Calculated properties

| Formula | Symmetry | Case | Method | Remark | Result |
|---|---|---|---|---|---|
| B2 RuAl | Pm-3m | Re on Ru's site | GGA-PBEsol | not checked against measurements | defect relaxation volume 1.8 Å³; dE_f/dε for biaxial strain in the (001) plane, tension positive -26 meV/%; ∂E$_{form}$/∂ε for [100] uniaxial loading with free lateral relaxation, tensile strain positive -9 meV/% |
| perovskite SrTiO$_{3}$:Hf (1 Hf_Ti per 4 f.u.) | - | pseudomorphic (001) film on SrMoO$_{3}$, P1 phase, pseudocubic frame with a ≤ b | PBEsol on r²SCAN+rVV10 geometries | not checked against measurements; for one orientation of the dopants | average Born effective charge of Ti along the a axis 6.41 e; average Z*$_{bb}$(Ti) 6.42 e; ⟨Z*$_{cc}$⟩ of Ti 6.37 e; average Born effective charge of O along the a axis -2.98 e; average Z*$_{bb}$(O) -2.98 e; ⟨Z*$_{cc}$⟩ of O -2.99 e |
| amorphous HfO2 | - | one N2 molecule, at one cell's lowest site, centred 1.87 Å from the nearest atom of the undisturbed glass, closest contact N to O 2.36 Å | rev-vdW-DF2 on r²SCAN+rVV10 geometries | not checked against measurements; a learned potential made the glass; bonds of the glass change; for the intact gas, which may also react with the glass | solution energy (relative to the free gas, negative if bound) 1.25 eV |
| wurtzite GaN | P6$_{3}$mc | fluorine substitutional on nitrogen paired with a gallium vacancy defect, charge 0, spin 1/2, about C1 symmetry, nucleus: N with 3 Ga at 1.92 to 1.93 Å, with the most spin | r²SCAN on HSE06 geometries | - | ¹⁴N quadrupole coupling constant e²qQ/h 3.60 MHz; Voronoi spin population of the atom 0.779 electrons |
| BPSG (Si$_{28}$B$_{6}$P$_{4}$O$_{75}$ model, Si:B:P = 14:3:2) | - | reaction Si-O + HF → Si-F + H-O of one molecule with one Si-O bond, for one 1.6 Å Si–O bond chosen for its low-energy transition state, attacked Si coordinated by 4 O, leaving O by 2 Si, Si–O–Si angle 138° | r²SCAN+rVV10 | the glass is a bond-switching model | ZPE correction to the energy of the unreacted molecule next to the bond (relative to the free gas and bare glass) 0.09 eV; ΔZPE of reaction (vs. free molecule + bare glass) 0.11 eV |
| Si–Si bond-breaking reaction in H2O solution between the OH⁻ anion and an edge SiH(OH)-Si unit of the H-saturated Si10 cage representing a silicon (100) facet | - | microsolvated by 3 extra waters, 1 mol/L etchant, direct reaction without forming an adduct, not the most favorable path found | ωB97M-V/C-PCM//B3LYP-D4 | this method missed its lab check | free energy of activation ΔG$_{act}$ (25 °C, max. rise from reactants or any prior minimum) 57.9 kJ mol⁻¹ |
| Si–N bond-breaking reaction of SiF$_{3}$-N(SiH$_{3}$)$_{2}$ (a cluster representing silicon nitride) with HF and HCl in water | - | with 3 extra water molecules treated explicitly, 1 mol L⁻¹ preassembled etchant, via an associative pathway | PBE0-D3(BJ)/SMD//B3LYP-D4 | this method missed its lab check; ωB97M-V's Si-N barriers are far below those from measured etch rates | free energy of activation ΔG$_{act}$ (25 °C, max. rise from reactants or any prior minimum) 49.0 kJ mol⁻¹; log10 k (Eyring, per bond, k in s⁻¹, 25 °C, 1 M preassociated etchant) 4.2 |
| amorphous indium gallium zinc oxide with an atomic ratio of In:Ga:Zn = 3:1:2 | - | Zn atom (bonded to 4 O; to 5 O without the defect; 3.44 Å from the defect) at an O vacancy (charge +2; the missing O was bonded to 2 In and 1 Ga; nearest metals Ga at 2.4 Å, In at 2.6 Å, Ga at 3.2 Å, In at 3.3 Å and Zn at 3.4 Å) | HSE06 on r²SCAN geometries | such values missed their lab check; a learned potential made the glass | ⁶⁷Zn C_Q -30.7 MHz |